Compound & System & Method & Remark & Result \\
\hline
hydroxylated m-HfO$_{2}$($\bar{1}$11), OH_t = 2.3 nm⁻² and OH_br = 2.3 nm⁻² (t = terminal, br = bridging) & reaction O-Hf(C5H5)(NMe2)2* + O3 → O-Hf(NMe2)2(C5H5O3)* (oxidant's insertion; following O-H* + HfCp(NMe2)3 → O-Hf(C5H5)(NMe2)2* + HNMe2; the grafted Hf is bonded to two O of the surface), 1.31 nm² supercell & r2SCAN+rVV10 & - & Bader partial charge of the reacting hafnium atom at the transition state 2.43 e \\
polar orthorhombic (Pca21) ZrO2 & (111) film at +1% biaxial strain, single domain, axis 1 the long one and 3 along the polarization as counted from fluorite & DFT-LDA & not checked against measurements & elastic tensor component C$_{44}$ 85 GPa; elastic tensor component C$_{55}$ 87 GPa; elastic tensor component C$_{66}$ 124 GPa \\
amorphous InGaZnO4 of low density (5.53 g/cm³) & Zn atom (bonded to 4 O at 1.91 to 2.05 Å), defect-free, quenched sample 7 & HSE06 on r2SCAN geometries & such values missed their lab check; a learned potential made the glass & ⁶⁷Zn quadrupolar coupling constant C_Q 22.1 MHz \\
otherwise H-covered Si(001)-2×1 with rebonded SB steps & reaction GeH3CH3(g) → GeH2CH3* + H* (dissociative adsorption) at two neighbouring rebonded atoms at a step's foot (bare Si and bare Si), 4.73 nm² cell & RPBE//r2SCAN+rVV10 & r2SCAN+rVV10 missed its lab check on barriers & energy barrier measured from the adsorbed state -0.06 eV; ΔE$_{TS}$ with reactants at infinite separation as reference 0.02 eV; reverse reaction barrier 2.18 eV; overall energy barrier (largest rise from any state to a later one) 0.08 eV \\
the reaction Al(CH2CHCH2)(C2H5)* → Al(CH2CHCH2)* + C2H5* on Al/Rh-terminated RhAl(110) & - & r2SCAN+rVV10//rev-vdW-DF2 & the same calculation in rev-vdW-DF2 missed its lab check; a bond is so stretched that an adsorbate may be little more than its pieces; the path may not begin at the reactant's pose & transition-state energy relative to the adsorbed reactant 1.04 eV \\
α-cristobalite SiO2(101) with 4.9 single silanols per nm² & band of the O-H stretch of hydrogen-bonded OH bonded to Si (the higher in wavenumber of 2 such; one mode per cell) at the reacting site after the step O-H* + Mo(NtBu)2(NMe2)2 → O-Mo(NtBu)2(NMe2)* + HNMe2, 1.6 nm² cell & r2SCAN+rVV10 & such values missed their lab check in r2SCAN+rVV10; the product may have lower forms; rough for a hydrogen-bonded group & anharmonic frequency (Morse estimate) 3399 cm-1 \\
amorphous In-Ga-Zn oxide (In:Ga:Zn = 5:1:6) & In atom (bonded to 4 O and 1 H; to 5 O without the defect; 1.95 Å from the defect) at an O vacancy holding one H (charge +1; as H on metal; the missing O was bonded to 2 In and 2 Zn; nearest metals Zn at 2.2 Å, In at 2.2 Å, Zn at 2.6 Å, Zn at 2.6 Å and In at 2.7 Å) & LAK on r2SCAN geometries & such values missed their lab check, which had only other elements; a learned potential made the glass & ¹¹⁵In quadrupolar coupling constant C_Q 265 MHz \\
amorphous Ga$_{2}$O$_{3}$ & Ga atom (with a share of the trapped electrons; neighbours O at 1.90, 1.96 and 1.99 Å; nearest metal Ga at 2.49 Å; 1.62 Å from the defect) at an O vacancy (charge 0; the missing O was bonded to 3 Ga; nearest metals Ga at 1.6 Å, Ga at 1.6 Å, Ga at 3.0 Å, Ga at 3.1 Å and Ga at 3.8 Å) & HSE06 ΔSCF on r2SCAN geometries & not checked against measurements; a learned potential made the glass & Ga 2p core-level binding energy shift relative to the Ga average in the defect-free film -0.10 eV \\
AlN(10$\bar{1}$0) passivated with one NH$_{2}$ group on every outermost Al and one H atom on every outermost N & band of the symmetric N-H stretch of weakly hydrogen-bonded NH2 bonded to Al (6 modes per cell), 0.9 nm² surface cell & r2SCAN+rVV10 & rough for a hydrogen-bonded group & anharmonic frequency (Morse estimate) 3274 cm-1 \\
the gas-phase ion-pair formation e⁻ + Sn(O2CH) → Sn⁺ + O2CH⁻ + e⁻ & - & PBE0-D3(BJ)//ωB97X-D3(BJ) & not checked against measurements & thermochemical reaction threshold ΔE(0 K) 7.80 eV \\
clean cobalt (0001) versus OH-terminated amorphous SiO$_{2}$ (4.1 OH/nm²) & initial uptake of tricarbonyl(trimethylenemethane)ruthenium after the inhibitor aniline (100 Pa; a full layer wherever it stays), precursor partial pressure 10 Pa & transition-state theory on rev-vdW-DF2//r2SCAN+rVV10 (no better than guessing on published processes) & this method missed its lab check on sticking probabilities; first steps on ideal surfaces, not a film's selectivity; one patch of a glass that a learned potential made; the limits are for a further step that takes 1 s or no time; the reference surface relaxed to a lower form; the slab has a lower form; this approach missed its lab check on selectivity; uptake on Co(0001) is rough & lower bound on log10(r$_{uptake}$ on Co(0001) / r$_{uptake}$ on SiO$_{2}$) at 250 °C -0.7; lower bound on log10(r$_{uptake}$ on Co(0001) / r$_{uptake}$ on SiO$_{2}$) at 350 °C -0.5; upper limit of log10 of the uptake rate on Co(0001) over that on SiO$_{2}$ at 250 °C 1.7; upper limit of log10 of the uptake rate on Co(0001) over that on SiO$_{2}$ at 350 °C 3.5 \\
amorphous SiO$_{2}$ on ($\bar{2}$01) β-Ga$_{2}$O$_{3}$ & Si atom (bonded to 4 O at 1.59 to 1.66 Å; 0.4 Å into the amorphous SiO2 from the interface) in a stack & r2SCAN ΔSCF on HSE06 geometries & atoms' shifts narrowly missed their lab check; one small model of the interface; the frozen core made Si's shifts 12% too large in test molecules & ΔBE(Si 2p) vs. the amorphous SiO$_{2}$ interior mean -0.48 eV \\
polar orthorhombic Hf$_{0.5}$Zr$_{0.5}$O$_{2}$ with Ti substituting for 25% of the cations & σ = 0, single SQS configuration, Hf$_{12}$Zr$_{12}$Ti$_{8}$O$_{64}$ & r2SCAN+rVV10 & not checked against measurements & tr(ε$_{∞}$)/3 5.39 \\
clean W(110) surface & HfCl4 adsorbed on a full inhibitor layer of butylphosphonic acid (bound by BuPO3H2 → PC4H10O3* + ½ H2; 5.4 per nm²), lateral cell area 1.48 nm², under 10 Pa of gas & transition-state theory on optB88-vdW//r2SCAN+rVV10 & not checked against measurements; the reference layer relaxed to a lower form; with estimated vibrations & log10 of the fractional coverage of physisorbed or chemisorbed intact molecules in equilibrium with the gas at 250 °C, not counting reactions -7.9 \\
non-crystalline In–Ga–Zn oxide with [In]:[Ga]:[Zn] = 2:1:1 & O atom (bonded to 1 In and 2 Ga at 1.83 to 2.13 Å), melt-quench model no. 3, without defects & DFT (r2SCAN) & such values missed their lab check; a learned potential made the glass & C_Q (e²qQ/h) of ¹⁷O 5.53 MHz; η (EFG) 0.53 \\
a-InGaO (In:Ga = 3:1) & In atom (with a share of the trapped electrons; neighbours O at 2.11, 2.11, 2.26 and 2.42 Å; nearest metal Ga at 2.74 Å; 1.66 Å from the defect) at an O vacancy holding one H (charge -1; as H on metal; the missing O was bonded to 3 In and 1 Ga; nearest metals Ga at 1.3 Å, In at 1.7 Å, In at 2.6 Å, In at 2.6 Å and In at 3.7 Å) & DFT (r2SCAN) & such values missed their lab check, which had only other elements; a learned potential made the glass; metals trap two of the electrons, and in HSE06 such forms are almost never as stable as charge +1 & ¹¹⁵In quadrupolar coupling constant C_Q -279 MHz; η (EFG) 0.65 \\